{"compound": "reaction Rh(acac)(cod)(g) + 67/2 H2O2(g) → Rh(s) + 13 CO2(g) + 43 H2O(g)", "system": "acac: acetylacetonate, cod: 1,5-cyclooctadiene", "method": "ωB97M(2) with measured sublimation enthalpies", "remark": "the same calculation in ωB97M-V missed its lab check", "ΔrH(298 K) [eV]": -110.80}
{"compound": "clean (001) surface of C54-type TiSi₂", "system": "reaction hexyne → C6H9* + H* (by C-H scission; hexyne = 3-hexyne), 1.57 nm² supercell", "method": "RPBE//r2SCAN+rVV10", "remark": "r2SCAN+rVV10 missed its lab check on barriers; the slab has a lower form", "apparent barrier (transition state vs. separated reactants) [eV]": -0.47}
{"compound": "the gas-phase ion-pair formation e⁻ + ZnClBr → ZnCl⁺ + Br⁻ + e⁻", "method": "ωB97M-V//ωB97X-D3(BJ)", "remark": "not checked against measurements", "thermodynamic energy threshold E_thr at 0 K [eV]": 9.45}
{"compound": "B/P co-doped amorphous silica (3 B and 2 P per 14 Si, Si₂₈B₆P₄O₇₅ supercell)", "system": "reaction P=O + H2O → P(OH)-OH of one molecule with one P=O bond, for one 1.45 Å P=O bond chosen for a low-energy transition state, attacked P bonded to 4 O, double-bonded O to 1 P", "method": "r2SCAN on r2SCAN+rVV10 geometries", "remark": "barely checked against measurements; the glass is a bond-switching model; other bonds change too; probably about 0.2 eV too low, to judge by coupled cluster on molecules; the highest of 2 saddles; a higher saddle may lie on the way", "ETS (vs. free gas + empty glass) [eV]": 0.82}
{"compound": "gas-phase dissociative ionization e⁻ + Nb(O)Me → NbMe⁺ + O + 2 e⁻", "method": "r2SCAN-D4//ωB97X-D3(BJ)", "remark": "not checked against measurements", "thermodynamic energy threshold E_thr at 0 K [eV]": 14.41}
{"compound": "cluster of 3 Mo atoms on Si(100)-(2×1) whose dimers each bear one NH₂ group and one H atom, with the NH₂ groups confined to one side of the row", "system": "energetically lowest form found, including reactive binding to the surface", "method": "PBEsol", "remark": "the same calculation in r2SCAN+rVV10 missed its lab check; may include a change of the surface itself; an atom lies within the surface; includes the cost of raising sunken adatoms to the surface; it reacts with the surface, and a lower structure may well be missing", "energy per atom to break the cluster up completely into isolated adatoms on the surface [eV]": 0.62}
{"compound": "clean Si(001)-(2×1) with one top-layer As neighbour that is not bonded to the reaction site, at the nearest like site", "system": "reaction Si2H6(g) → Si2H5* + H* (dissociative adsorption) at the two atoms of one dimer (bare Si and bare Si), 2.36 nm² surface cell", "method": "transition-state theory on rev-vdW-DF2//r2SCAN+rVV10", "remark": "r2SCAN+rVV10 missed its lab check on barriers", "base-10 logarithm of the rate constant (s⁻¹) at 800 °C, with the adsorbed state as the initial state": 10.4, "base-10 logarithm of the rate constant (s⁻¹) at 1000 °C, with the adsorbed state as the initial state": 10.6}
{"compound": "bare W(110)", "system": "trichloro(cyclopentadienyl)hafnium adsorbed on a full inhibitor layer of butanethiol (bound by BuSH → C4H9* + S* + ½ H2; 2.7 per nm²), 1.48 nm² cell", "method": "r2SCAN+rVV10", "remark": "not checked against measurements", "molecular ΔE_ads (negative for binding) [eV]": -0.77}
{"compound": "La substituting for Mo in free-standing monolayer 2H-MoS₂", "method": "dielectric-dependent range-separated hybrid r2SCAN", "remark": "such values missed their lab check", "(0/+) charge transition level above the VBM [eV]": 0.37, "(0/+) charge transition level below the CBM [eV]": 2.38, "ε(+1/0) vs. vacuum [eV]": -6.29, "(-/0) charge transition level above the VBM [eV]": 1.40, "(-/0) charge transition level below the CBM [eV]": 1.36, "ε(0/-1) vs. vacuum [eV]": -5.26}
{"compound": "Si₂H₆ on the (321) surface of molybdenum", "method": "RPBE//rev-vdW-DF2", "remark": "the same calculation in rev-vdW-DF2 missed its lab check on binding energies; some starts fell apart, so it may be short-lived", "harmonic-oscillator adsorption free energy at 10 Pa, 200 °C [eV]": -0.70, "harmonic-oscillator adsorption free energy at 10 Pa, 300 °C [eV]": -0.44, "harmonic-oscillator adsorption free energy at 10 Pa, 400 °C [eV]": -0.19}
{"compound": "TaF5 adsorbed on bare NiAl(110)", "system": "coverage 1.08 per nm², intact", "method": "vdW-DF2", "shortest bond from adsorbate Ta to surface Ni [Å]": 2.56}
{"compound": "solute oxygen at the asymmetric (9 5̄ 4̄ 3̄)/(3̄ 8 5̄ 7̄) interface between two hcp ruthenium grains misoriented by 77°", "system": "putative ground state, 4.35 solutes/nm²", "method": "r2SCAN + Landauer transport", "remark": "this method missed its lab check on pure metals' clean boundaries", "RA_doped − RA_clean [fΩ m²]": 0.125, "RA product [fΩ m²]": 0.829, "mean electron reflection probability for incidence from the (9 5̄ 4̄ 3̄) grain [%]": 55.2, "mean electron reflection probability for incidence from the (3̄ 8 5̄ 7̄) grain [%]": 58.6, "Landauer conductance per unit area [×10¹⁵ S/m²]": 0.6862}
{"compound": "aqueous cleavage of the Si-H bond of Si(BH3⁻)(SiH3)(OH)-H (a cluster model of silicon with boron) by HF", "system": "extra explicit waters: 3, etchant: 1 M, mechanism: associative", "method": "ωB97M-V/C-PCM//B3LYP-D4", "remark": "this method missed its lab check", "G_rel of the reactant complex (RC) at 25 °C, with the infinitely separated reactants set to zero [kJ mol⁻¹]": 16.0, "Gibbs free energy of the first transition state (Si-F bond formation and H transfer) relative to the separated reactants at 25 °C [kJ mol⁻¹]": 92.8, "ΔG of the adduct intermediate with respect to the separate reactants at 25 °C [kJ mol⁻¹]": 89.9, "Gibbs energy ΔG of the second TS (silicon–hydrogen bond cleavage and 3 hydrogen transfers) relative to the separate reactants at 25 °C [kJ mol⁻¹]": 122.7, "Gibbs free energy of the product complex relative to the separated reactants at 25 °C [kJ mol⁻¹]": -85.3}
{"compound": "interstitial H in a non-crystalline In-Ga-Zn mixed oxide (In:Ga:Zn = 4:2:3 by moles of metal)", "method": "DD-PBE0", "remark": "a learned potential made the glass; not checked against measurements; only 10 of 24 sites gave a value; a larger cell would probably lower r2SCAN's barrier at most sites", "σ(Em,min) over sites, metal-bound H → OH, q = -1 [eV]": 0.47}
{"compound": "dication [Ca(H₂O)₉]²⁺ in water", "system": "tricapped trigonal prismatic, singlet", "method": "ωB97M-V/SMD//B3LYP-D4 with no outer waters", "orbital energy of the HOMO [eV]": -11.918, "lowest unoccupied molecular orbital (LUMO) energy (state may be diffuse) [eV]": 0.294, "continuum solvation energy [kJ mol⁻¹]": -825.2, "dipole moment relative to the centre of mass [D]": 3.21}
{"compound": "gas-phase reaction SiF3(NHEt) → SiHF3 + HN=CHMe", "method": "r2SCAN-D4//PBE0-D3(BJ)", "remark": "not checked against measurements", "heat of reaction at 298 K (ΔH, negative if exothermic) [kJ mol⁻¹]": 168.0}
{"compound": "the gas-phase reaction MoOF4 + Si(OH)2(OSiH3)2 → MoO(OSi(OH)(OSiH3)2)F3 + HF", "system": "second reactant: a molecular model of a geminal silanol; surface modeled: silica", "method": "transition-state theory with Eckart tunneling on PBE0-D3(BJ)//ωB97X-D3(BJ) (ωB97X-V for some structures)", "remark": "not checked against measurements", "log10(k∞/cm³ molecule⁻¹ s⁻¹) at 100 °C": -16.7, "log10(k∞/cm³ molecule⁻¹ s⁻¹) at 200 °C": -16.6, "log10(k∞/cm³ molecule⁻¹ s⁻¹) at 300 °C": -16.5, "log10(k∞/cm³ molecule⁻¹ s⁻¹) at 400 °C": -16.4}
{"compound": "AbbA BaC-stacked antiparallel heterobilayer of ZrS₂ on GaSe", "system": "stacking listed bottom to top, anions in uppercase, layers strained to a common in-plane lattice constant", "method": "HSE06 on r2SCAN+rVV10 geometries", "remark": "not checked against measurements", "computed energy band gap [eV]": 1.27}
{"compound": "interstitial H in amorphous InGaZnO4 of low density (4.75 g/cm³)", "system": "168-atom sample no. 5", "method": "HISS", "remark": "a learned potential made the glass; the activation energy is too high, to judge by measurements", "long-range migration enthalpy Em from the ground-state site, q = +1 [eV]": 1.62}
{"compound": "monoclinic HfO2", "space_group": "P21/c", "system": "N on O's site next to Ti on Hf's site, charge +2, at a 3-fold site of O, C1 symmetry, atom: the defect's N, with 1 O, 1 Ti and 1 Hf as neighbours", "method": "r2SCAN", "highest single-atom vibrational wavenumber with all other atoms frozen [1/cm]": 759, "Einstein-oscillator wavenumber ν̃_E for one atom vibrating along its second-stiffest axis in an otherwise rigid lattice [1/cm]": 563, "lowest vibrational wavenumber from the single-atom partial Hessian (all other atoms frozen) [1/cm]": 370}
{"compound": "cubic TiN", "space_group": "Fm3̄m", "system": "zinc diffusing by the vacancy mechanism, replacing nitrogen, with a nitrogen-site vacancy as its partner", "method": "optB86b-vdW on r2SCAN geometries", "remark": "the same calculation in r2SCAN missed its lab check", "activation energy of diffusion at a fixed vacancy concentration [eV]": 2.78}
{"compound": "normal Si-Si bond near the interface between SiO₂ and Si₀.₇₅Ge₀.₂₅(001) strained to the Si lattice constant", "system": "1.6 Å into the Si0.75Ge0.25 from interface 1, total charge 0, reaction: Si-Si + NH3 → Si-NH2 + H-Si", "method": "r2SCAN + transition-state theory with a kT/h prefactor", "remark": "one path at one site in one model; the start differs between HSE06 and r2SCAN; not checked against measurements", "log10 kf (kf in s⁻¹, ZPE-corrected) at 125 °C": -15.2, "log10 kf (kf in s⁻¹, ZPE-corrected) at 400 °C": -3.5}
{"compound": "w-AlN", "system": "rhenium on the aluminum site, charge 0, atom: Al with 4 N at 1.89 to 1.95 Å, 4.5 Å from the defect", "method": "PBEsol ΔSCF on r2SCAN geometries", "remark": "such values missed their lab check, which had only other elements", "Al 2p core-level binding energy shift from the defect-free crystal [eV]": 0.26}
{"compound": "a regular Si-Si bond with added S near the interface of SiO2 on Si(001) (model 3)", "system": "1.6 Å into the Si from interface 1", "method": "HSE06", "remark": "one site in one model; not checked against measurements", "S binding energy at fixed charge state q = 0 (free-atom reference, positive = bound) [eV]": 3.45, "S detachment energy to a free atom (electron chemical potential at the Si valence band top, positive if bound) [eV]": 3.45, "energy required to remove S as a free atom with EF at the center of the Si bandgap [eV]": 3.45, "binding energy referenced to a single S atom in vacuum (n-type limit with EF at the Si CBM, positive for exothermic binding) [eV]": 3.45}